First-principles data

Task: estimate the BLYP result for a neutral platinum monovacancy (V_Pt) (site 1 of 3) in Ca₂Pt₄AgGa₃ [P4̄m2, #115] (30-atom cell, μ_i = μ_i(pure element)) (remark: doubtful: it includes the strain energy of another functional's geometry).
Answer: E_form 1.05 eV

Q: What does HSE give for neutral antisite antimony on the copper sublattice (Sb_Cu) (site 2 of 3) in Sr₂Cu₄AsSb₃ [P4̄m2, #115] (30-atom cell, μ_i = μ_i(pure element)) (remark: doubtful: it includes the strain energy of another functional's geometry)?
A: The E_form is 2.02 eV.

Task: estimate the MACE-MPA-0 (machine-learned potential) result for neutral interstitial hydrogen (Hᵢ) in Mo₁₂Ir₂PtAl [Pmm2, #25] (32-atom cell, μ_i = μ_i(pure element)).
Answer: E_form 0.26 eV

Task: estimate the HSE result for a neutral magnesium monovacancy (V_Mg) (site 2 of 3) in Mg₅Pd [P4/mmm, #123] (24-atom supercell, Pd-rich conditions) (remark: doubtful: it includes the strain energy of another functional's geometry).
Answer: E_form 1.24 eV

Q: What does r²SCAN give for neutral antisite carbon on the boron sublattice (C_B) in V₅B₂C [I4/mcm, #140] (32-atom cell, μ_i = μ_i(pure element))?
A: The E_form is 0.12 eV.

Task: estimate the AM05 result for neutral antisite silver on the palladium sublattice (Ag_Pd) (next to 2 Ag and 10 Pd) in Pd₇Ag [Fm3̄m, #225] (32-atom supercell, Pd-rich conditions) (remark: doubtful: it includes the strain energy of another functional's geometry).
Answer: E_form -0.22 eV

Q: What does r²SCAN give for a neutral zinc monovacancy (V_Zn) in YZnRhGe₂ [I4̄m2, #119] (25-atom cell, μ_i = μ_i(pure element))?
A: The E_form is 0.54 eV.

Task: estimate the r²SCAN result for a neutral gallium monovacancy (V_Ga) in BaAu₂GaSi [P4/nmm, #129] (30-atom cell, μ_i = μ_i(pure element)).
Answer: E_form 0.99 eV